According to DD-RSH-CAM with spin-orbit coupling, Ca2Sn2As3P in C2, No. 5 has a theoretical bandgap of 1.53 eV.

According to HSE06, LaAuO in P4/nmm has a theoretical bandgap of 0.38 eV.

At the HSE06 level, FeAsS in P21/c shows a theoretical bandgap of 1.31 eV. As measured, it has a band gap of 0.78 eV.

According to r2SCAN+rVV10, SrPtSi2 in Cmcm, No. 63 has a theoretical bandgap of 0.00 eV.

According to DD-RSH-CAM with spin-orbit coupling, Mg2ZnO3 in P-3m1, No. 164 has a theoretical bandgap of 6.78 eV.

At the HSE06 level, Ba2BiGa11O20 in Cm, No. 8 shows a theoretical bandgap of 4.94 eV.

At the HSE06 level, SrIn2As2 in P6_3/mmc, No. 194 shows a theoretical bandgap of 0.26 eV.

At the HSE06 level, In15RhGe16Te48 in P312, No. 149 shows a theoretical bandgap of 1.05 eV.